Calculated properties

| formula | space group | case | method | remark | result | experimental value |
|---|---|---|---|---|---|---|
| O33V13 | Cm, no. 8 | - | r2SCAN+U | - | shear modulus 15 GPa; Young's modulus 36 GPa | - |
| Ba2CaCu2Si2 (0001) surface | P-3m1, no. 164 | - | r2SCAN+rVV10 | - | surface energy 0.30 J/m² | - |
| IrMgNi | Cmcm, no. 63 | - | DFT-PBEsol | - | bulk modulus 176 GPa | - |
| N2SrZr | P4/nmm, no. 129 | - | DFT (r2SCAN) | - | density 5.05 g/cm³; cohesive energy 5.83 eV/atom | - |
| Au2Ta | I4/mmm, no. 139 | - | DFT (r2SCAN) | - | volume 17.6 Å³ per atom | - |
| Mg2RuH6 | Fm-3m | neutral Ru vacancy, Ru-rich | DFT (r2SCAN) | - | formation energy 4.53 eV | - |
| Zn2ScAlO5 | P63/mmc | (20-21) surface | DFT (r2SCAN) | may be polar | surface energy 1.34 J/m² | - |
| BiNaO4Ti | P21/c, no. 14 | - | r2SCAN+rVV10 | - | density-of-states mass of the electrons 3.19 mₑ; density-of-states mass of the holes 9.91 mₑ; electrons' least distance to the next band, among the states near their edge 0.00 eV; electron mass in the lightest direction 0.84 mₑ; distance from the electrons' edge to the other spin's 0.00 eV; electrons' distance to the next band at their edge 0.00 eV | - |
| I10La6Ru | P-1, no. 2 | - | r2SCAN+rVV10 | - | magnetic moment 0.00 μB per atom | - |
| MgN2Ti2 | P4/nmm, no. 129 | - | DFT (r2SCAN) | - | bulk modulus 147 GPa | - |
| Os3Ge3As4 | Im-3m | (110) surface | r2SCAN+rVV10 | - | surface energy 1.22 J/m² | - |
| As2In32S31Te15 | Cm, no. 8 | no spin | HSEsol | - | volume 31.5 Å³ per atom | - |
| InIrLu | P-62m, no. 189 | - | DFT (r2SCAN) | - | bulk modulus 127 GPa | - |
| Ca3SiO | R-3m | (01-12) surface | DFT (r2SCAN) | - | surface energy 0.98 J/m² | - |
| LiGdHg14Be4Se20 | P1 | - | hybrid DFT (HSE06) | - | calculated band gap 1.03 eV | - |
| Cu2Rb2STe | Pmma, no. 51 | - | HSE06+D3 | with spin-orbit coupling | energy above competing phases 71 meV/atom | - |
| Be2GeTe4 (101) surface | I-42m, no. 121 | - | r2SCAN+rVV10 | - | ionization energy 5.27 eV | - |
| ordered W0.3125Mo0.6875 | Pm, no. 6 | - | DFT (r2SCAN) | - | formation energy 0.00 eV per atom | - |
| B9Cr2P13 (010) surface | Amm2, no. 38 | - | DFT (r2SCAN) | - | ionization energy 5.27 eV | - |
| YPd2 | Fd-3m | - | DFT (r2SCAN) | - | density 8.95 g/cm³; energy above competing phases 107 meV/atom; cohesive energy 4.91 eV/atom; states at Fermi level 0.42 per eV per atom | - |
| Cu3O6TaZn2 | C2/m, no. 12 | - | DFT (r2SCAN) | - | shear modulus 42 GPa; Young's modulus 114 GPa | - |
| As2CdMgSr2Te (11-20) surface | R3m, no. 160 | - | r2SCAN+rVV10 | - | surface energy 0.82 J/m² | - |
| CaAl2O4 | P21/c | no spin | DFT (r2SCAN) | - | formation energy -3.32 eV per atom | CaAl2O4 (P21/c): formation enthalpy = -2326.3 kJ/mol (298.15 K) |
| BaRu2Si2 | Fddd | (111) surface | DFT (r2SCAN) | - | surface energy 1.19 J/m² | - |
| BaSc2Te4 | Pnma, no. 62 | - | r2SCAN+rVV10 | - | shear modulus 27 GPa; Young's modulus 68 GPa | - |
| TlGa12As13 | R3 | - | DFT (r2SCAN) | - | binding energy of a hydrogen-like donor 2.6 meV; orbital radius of a hydrogen-like donor 187.9 Å; static permittivity that screens a point charge 14.8 | - |
| Au4Sb4P8BrF47 | P1 | - | HSE06+D3 | - | magnetic moment 0.00 μB per atom | - |
| F7GaPb | Imma, no. 74 | - | r2SCAN+rVV10 | - | volume 15.1 Å³ per atom | - |
| tetragonal barium peroxide | - | - | DFT (r2SCAN) | - | density 5.65 g/cm³; energy above competing phases -208 meV/atom; cohesive energy 4.66 eV/atom | density = 5.43 g/cm³ (tetragonal) |
| Ag4(SO4)Te | P213 | (100) surface | DFT (r2SCAN) | - | surface energy 0.32 J/m² | - |
| SnTe27Zn26 | Cm, no. 8 | - | r2SCAN+rVV10 | - | magnetic moment 0.00 μB per atom | - |
| IrPt3Si2 (101) surface | P-4m2, no. 115 | - | DFT-PBEsol | - | surface energy 1.96 J/m² | - |